DFT results

Task: estimate the RPBE//rev-vdW-DF2 result for RuOF4 adsorbed on Ru(0001) precovered with 11.8 F per nm² (1.02 nm² cell) (remark: the same calculation in rev-vdW-DF2 missed its lab check on clean surfaces; it binds differently on the clean surface).
Answer: change in adsorption energy from the clean surface (positive if weaker) 3.08 eV

Task: estimate the r2SCAN+rVV10 with HSE06 band edges result for substitutional Nb on the As site (Nb_{As}) in monoclinic arsenic triselenide (Wyckoff site 4e with 3 Se neighbors at an average distance of 2.43 Å, chemical potentials set to those of the pure elements) (remark: not checked against measurements).
Answer: formation energy with Fermi level in mid gap -0.15 eV and most stable charge with Fermi level in mid gap 0.00 e

Task: estimate the PBEsol on r2SCAN geometries result for interstitial Rh in amorphous Ta2O5 (net charge +1, Fermi energy at midgap, cell average over ground-state sites) (remark: not checked against measurements; a learned potential made the glass).
Answer: solution energy (against bulk Rh) 1.67 eV and solution energy (against a free Rh atom) -5.00 eV

Task: estimate the HISS result for the Mg-H pair (Mg_{Al}–H_{i}) in wurtzite aluminum nitride in P6_3mc, hexagonal (spin magnetic moments of 0 and 1 μB in charge states 0 and -1, respectively, metastable in charge state -1) (remark: one charge is never the lowest (negative U); this method missed its lab check).
Answer: transition level above valence band (0/-1) 5.78 eV and transition level below conduction band (0/-1) 0.84 eV